Simulation summary

1. ordered Ta0.5Nb0.5C in No. 2, neutral niobium vacancy (site 1 of 2), 32-atom cell: r²SCAN density of electronic states g(E) within roughly 0.4 eV on either side of the Fermi level 0.297 states/eV per atom
2. FrAgF5 in No. 12, neutral interstitial copper, 28-atom cell, from the pure elements: PET-MAD-S 1.6 (machine-learned potential) ΔE_f -2.0 eV
3. YAgTe2O8 in I-4, Nb substituting for Te (site 1 of 2), 1 in 8: r2SCAN+D3(BJ)-ATM ΔE_sub -5.9 eV
4. K2CuIrH6 in P-3m1, (11-20) surface, 8.4 Å film: HSEsol calculated bandgap energy 2.5 eV
5. YSbS3 in No. 11, (010) slab, 8.1 Å film: HISS (remark: doubtful: it includes the strain energy of another functional's geometry) surface energy per unit area 0.5 J/m2
6. SrPt2In3 in No. 63: GGA-PBEsol cell volume per atom 22 A^3/atom
7. ordered MoS0.5Se0.5Te in No. 1, phosphorus atom occupying a selenium lattice site, 1 in 6: r2SCAN+rVV10 ΔE_sub 1.2 eV
8. BaLaTi2O5 in No. 123: r2SCAN-L density of electronic states g(E) within roughly 0.4 eV on either side of the Fermi level 0.377 states/eV per atom